Computed values

AM05 gives Te-site As (site 2 of 2) in ordered CdS0.25Se0.25Te0.5 [R3m, no. 160] (substituted fraction x = 1/8) (remark: doubtful: the moment doesn't fit the electron count, so bands are partly filled on this k-mesh) a net spin moment of the cell of 0.551 μB and a largest spin moment on one atom of 0.168 μB.
WC gives Au5CuSn6 [R-3] a density of states within about 0.4 eV of the Fermi level of 0.346 states/eV per atom.
r²SCAN predicts that the (100) surface of Al5P3As2 [Imm2] (5.9 Å film) has an electron affinity of 5.09 eV.
HSE06@PBE gives the (100) surface of YTaO4 [P21] (5.2 Å film) an ionization potential of 7.91 eV.
GGA-PBE gives Mg6As2BiSb [Fmm2, no. 42] (remark: doubtful: the gap is so narrow that the bands may be crossed or inverted) a calculated band gap of 0.06 eV.
LDA gives ordered AlP0.75As0.25(11-20) surface [R3m, no. 160] (film thickness 7.8 Å) an electron affinity of 4.53 eV.
r²SCAN gives Fe substituting for Ir in IrCuAl4 [R-3m] (1 in 4) a substitution energy of 2.84 eV.
GGA-PBEsol gives the (111) face of Gd-Pt compound GdPt3 [Pm-3m, no. 221] (film thickness 7.1 Å) a work function of 4.45 eV.